First-principles data

Sc3Rh2IrSn3 (space group P-62m) by DFT-r2SCAN → wavelength (dip in reflectance) 440 nm, reflectance (dip in reflectance) 45 %
BaYAuTe3 (space group Pnma) by r2SCAN+rVV10 → nearest neighbours (Au–Te) 2.71 Å, nearest neighbours (Y–Te) 3.08 Å, nearest neighbours (Ba–Te) 3.49 Å
orthorhombic Zr3CuC (space group Cmcm, No. 63) by DFT-r2SCAN → absorption of a small sphere in water (400 to 700 nm) 19 μm²/μm³, absorption of a small sphere in water (700 to 1350 nm) 5.0 μm²/μm³
triclinic C18H33N3O5 (space group P1, No. 1) by r2SCAN+rVV10 → volume 8.4 Å³ per atom